DFT results

| compound | space group | case | theory | remark | result |
|---|---|---|---|---|---|
| Ag₂CuF₆ | P2₁/c, No. 14 | - | r²SCAN | without LO-TO splitting | highest-frequency Γ mode without LO–TO splitting 480 cm-1 |
| Ce₃AgGeS₇ | P6₃, No. 173 | at a temperature of 600 K | r²SCAN | - | median MFP of heat-carrying phonons 11 nm; median group velocity of heat-carrying phonons 2.3 km/s; κ-weighted median phonon relaxation time 5.9 ps |
| Pr₂Zn₆Ge₃ | P-62m, No. 189 | - | r²SCAN | - | frequency of the highest phonon mode 250 cm-1; DOS-weighted average phonon frequency ωav 137 cm-1; θD (from mean phonon frequency) 264 K; maximum phonon gap width Δω_max 16 cm-1; E_ZPE 25.5 meV per atom; constant-volume specific heat (Cv, 298 K) 0.295 J/(g K) |
| La₂SnO₅ | Pnma, No. 62 | mobile holes (h⁺) | HSE06+SOC | The holes are so heavy that they may hop rather than move in bands, which the calculation assumes | peak τ-scaled power factor σS²/τ at 300 K 9.7 ×10¹⁰ W/(m K² s); peak τ-scaled power factor σS²/τ at 600 K 11 ×10¹⁰ W/(m K² s); peak τ-scaled power factor σS²/τ at 900 K 11 ×10¹⁰ W/(m K² s) |
| YNbRh2Sb2 | Pmn21 | - | HSE06+SOC | - | undoped electrical conductivity over relaxation time along the a axis at 600 K 0.00022 ×10¹⁸ per Ω m s; undoped electrical conductivity over relaxation time along the a axis at 900 K 0.013 ×10¹⁸ per Ω m s; undoped electrical conductivity over relaxation time along the b axis at 600 K 4.1e-05 ×10¹⁸ per Ω m s; undoped electrical conductivity over relaxation time along the b axis at 900 K 0.0028 ×10¹⁸ per Ω m s; intrinsic c-axis conductivity per unit relaxation time (σc/τ) at T = 600 K 0.00019 ×10¹⁸ per Ω m s; intrinsic c-axis conductivity per unit relaxation time (σc/τ) at T = 900 K 0.012 ×10¹⁸ per Ω m s |
| Sr2Sb2O7 | Imma | - | r²SCAN | - | average Sr vibrational frequency ωav 140 cm-1; average Sb vibrational frequency ωav 241 cm-1; average O vibrational frequency ωav 439 cm-1 |
| CsGdSiS₄ | P2₁2₁2₁, No. 19 | at a temperature of 600 K | r2SCAN+rVV10 | - | size of cubic forces relative to harmonic forces in per cent for classical thermal motion 25; percentage contribution of four-phonon processes to the scattering of heat-carrying phonons 16; 100 × κC/(κP + κC) 25 |
| Bi₄Te₅Se | C2/m, No. 12 | - | HSE06+SOC | - | conductivity-to-relaxation-time ratio (undoped, most conductive direction, 300 K) 45 ×10¹⁸ per Ω m s; conductivity-to-relaxation-time ratio (undoped, most conductive direction, 600 K) 49 ×10¹⁸ per Ω m s; conductivity-to-relaxation-time ratio (undoped, most conductive direction, 900 K) 55 ×10¹⁸ per Ω m s; electrical conductivity divided by relaxation time (undoped, second-best conducting axis, 300 K) 24 ×10¹⁸ per Ω m s; electrical conductivity divided by relaxation time (undoped, second-best conducting axis, 600 K) 31 ×10¹⁸ per Ω m s; electrical conductivity divided by relaxation time (undoped, second-best conducting axis, 900 K) 39 ×10¹⁸ per Ω m s |
| MgSc2S4 | Fd-3m | - | r²SCAN | - | electronic part of the relative permittivity (εel) 5.74; ionic dielectric constant 8.11; refractive index (RI) 2.40; birefringence 0.000; below-bandgap Fresnel reflectance 0.169; electronic dipole polarizability 22.2 Å³ per formula unit |
| BaGa₂Si₂O₈ | C2/c, No. 15 | - | r²SCAN | without LO-TO splitting | highest-frequency Γ mode without LO–TO splitting 1081 cm-1 |
| Mg₂CdS₃ | Fdd2, No. 43 | - | r²SCAN | - | avg. on-site spring constant k of Mg 112 N/m; avg. on-site spring constant k of Cd 97 N/m; avg. on-site spring constant k of S 127 N/m |
| Na₂Ga₂GeS₆ | Fdd2, No. 43 | mobile holes (h⁺) | HSE06+SOC | - | peak τ-scaled power factor σS²/τ at 300 K 5.0 ×10¹⁰ W/(m K² s); peak τ-scaled power factor σS²/τ at 600 K 8.8 ×10¹⁰ W/(m K² s); peak τ-scaled power factor σS²/τ at 900 K 11 ×10¹⁰ W/(m K² s) |
| ZnNiGaO₄ | C2/c, No. 15 | - | r2SCAN+U | - | root-mean-square displacement of zinc atoms along a at 298 K 0.070 Å; root mean square displacement (RMSD) of Zn along the crystallographic b axis at 298 K 0.071 Å; root-mean-square displacement of zinc along the c axis at 298 K 0.071 Å; root-mean-square displacement of nickel atoms along a at 298 K 0.054 Å; root mean square displacement (RMSD) of Ni along the crystallographic b axis at 298 K 0.054 Å; root-mean-square displacement of nickel along the c axis at 298 K 0.059 Å |
| Mg₆ZnVO₈ | P4/mmm, No. 123 | at a temperature of 600 K | r2SCAN+U | - | phonon thermal conductivity in the a direction inside one 100 nm grain 7.0 W/(m·K); phonon thermal conductivity in the b direction inside one 100 nm grain 7.0 W/(m·K); phonon thermal conductivity in the c direction inside one 100 nm grain 4.8 W/(m·K) |
| Fr4RbHg3F12 | Im-3m | - | r²SCAN | - | avg. on-site spring constant k of Fr 25 N/m; avg. on-site spring constant k of Rb 75 N/m; avg. on-site spring constant k of Hg 211 N/m; avg. on-site spring constant k of F 50 N/m |
| CuP₂O₆ | C2/c, No. 15 | - | r2SCAN and HSE06 | - | highest polar longitudinal optical phonon frequency 1357 cm-1 |